First-principles data

Formula & Symmetry & Case & Theory & Remark & Result \\
\hline
m-hafnia & - & complex of titanium replacing hafnium and zirconium replacing hafnium, charge -2, spin 1, about C1 symmetry, nucleus: O with 3 Hf at 2.09 to 2.18 Å and 1 Ti at 2.29 Å, 2.29 Å from the atom with the most spin & r2SCAN on HSE06 geometries & - & eQV_zz/h at the ¹⁷O nucleus -0.69 MHz; net spin within the atom's Voronoi cell 0.028 electrons \\
ZB gallium(III) arsenide & - & complex of magnesium replacing gallium and selenium replacing arsenic, charge 0, atom: As with 3 Ga at 2.42 to 2.43 Å and 1 Mg at 2.53 Å, 2.5 Å from the defect & r2SCAN & - & QTAIM atomic charge of As in the ground state -0.94 e; As Bader charge variation ΔQ with respect to the perfect lattice -0.27 e \\
amorphous Ga-Zn-O with Ga:Zn = 2:1 & - & O atom (bonded to 2 Ga and 1 Zn; 3.53 Å from the defect) at interstitial H (charge -1; as H on metal; nearest metals Ga at 1.6 Å, Zn at 1.8 Å, Zn at 3.0 Å, Ga at 3.4 Å and Ga at 3.4 Å) & LAK on r2SCAN geometries & such values missed their lab check; a learned potential made the glass; usually not the lowest form at this charge & ¹⁷O C_Q 5.22 MHz \\
O interstitial in amorphous In-Zn-O (In:Zn = 2:1) & - & site where the 0 charge state forms a peroxide anion, each O coordinated to two In, at 2.21 and 2.37 Å for one O and 2.18 and 2.18 Å for the other & HSE06 & a learned potential made the glass; not checked against measurements, and a related check on crystals missed; the RPA puts such levels lower in energy; one site in one model; includes a lasting rearrangement of the glass & E_CBM - E(0/-2) 0.58 eV \\
zircon-type hafnium orthosilicate & - & complex of boron replacing silicon and phosphorus replacing silicon, charge -1, spin 1/2, about C1 symmetry, nucleus: O with 1 P at 1.60 Å and 2 Hf at 2.21 to 2.27 Å, 1.6 Å from the atom with the most spin & PBEsol on HSE06 geometries & this charge is never the stable one & ¹⁷O hyperfine coupling (Axx + Ayy + Azz)/3 -21.4 MHz; A_dip(¹⁷O) (A∥ = A_iso + 2A_dip) -4.45 MHz; eQV_zz/h at the ¹⁷O nucleus -5.51 MHz; net spin within the atom's Voronoi cell 0.030 electrons \\
tetragonal-phase MoSi₂(110) / TiN(111) (N-terminated) coincidence interface containing interstitial O & - & interfacial solute density of one atom per 0.71 nm², 4:9 surface cells in coincidence at 0.1°, TiN side strained by 0.9% and 0.6% & RPBE & the same calculation in r2SCAN missed its lab check; an idealized interface, with no sites tried inside the TiN; the fracture surfaces are metastable & Rice-Wang change in work of separation per solute atom, solute on the MoSi₂ fracture surface (negative if embrittling) -2.37 eV \\
rutile SnO2 & P42/mnm & Fe on Sn's site, charge -1, 5 unpaired electrons, no free-carrier scattering, 1e20 defects/cm³, averaged over directions & HSE06 (partly with r2SCAN force constants) + T-matrix and Boltzmann transport & the same calculation in r2SCAN missed its lab check on dopants that give free carriers; the defect's scattering is probably a little low; leaves out scattering by the defect's spin or reorientation & 300 K lattice thermal conductivity with phonon MFPs boundary-limited to 20 nm 11.7 W/m-K; 300 K lattice thermal conductivity with phonon MFPs boundary-limited to 100 nm 22.3 W/m-K; 300 K lattice thermal conductivity with phonon MFPs boundary-limited to 1000 nm 35.0 W/m-K \\
polar-oriented GaN with Si₃N₄ overlayers & - & N atom (bonded to 3 Si at 1.71 to 1.83 Å; 4.8 Å from the defect's centre; 5.3 Å into the amorphous Si3N4 from the interface at the N face (000-1) of GaN) at an N vacancy (charge -1; 5.1 Å into the amorphous Si3N4 from the interface at the Ga face (0001) of GaN) in a stack & r2SCAN ΔSCF on HSE06 geometries & atoms' shifts narrowly missed their lab check; one small model of the interface; includes a wider rearrangement of the stack; atoms move off their sites; a lower structure may be missing; includes this model's interface dipole & N 1s CLS vs. the mean BE in the defect-free GaN interior -0.30 eV \\
HfO₂/SiO₂ on Si₀.₅Ge₀.₅(001) pseudomorphically strained to Si & - & mean line of the regular O atoms inside the amorphous HfO2 in a stack & HSE06 ΔSCF & one small model of the interface; the alloy is an ordered stand-in; includes this model's interface dipole & O 1s XPS chemical shift referenced to the mean line in the interior of the amorphous SiO₂ above the channel -1.42 eV \\
tungsten mononitride & Pm-3m & solute Ga atoms, element-rich limits at μi = μi(pure element) or where a vacancy formation energy reaches zero, other compounds neglected & RPBE on r2SCAN geometries & not checked against measurements & Q_int (equilibrium, W-rich, from the most stable site) 5.11 eV; Q_int (equilibrium, N-rich, from the most stable site) 5.11 eV \\
F on Mo₃Si(110), Si-terminated and precovered with 17.7 Si adatoms/nm² & - & slab area 1.35 × 10⁻¹⁴ cm² per cell & rev-vdW-DF2 & this method missed its lab check on clean surfaces; the search may have missed a lower arrangement of the layer & E_ads (negative if bound) -5.43 eV; adsorption energy relative to that on the clean surface (positive = destabilized) -0.33 eV \\
dissociation of adsorbed CH₃CH₂CH₂ into adsorbed CH₃CHCH₂ and H on Rh(100) & - & - & r2SCAN+rVV10//rev-vdW-DF2 & the same calculation in rev-vdW-DF2 missed its lab check & activation barrier relative to the adsorbed reactant 0.27 eV \\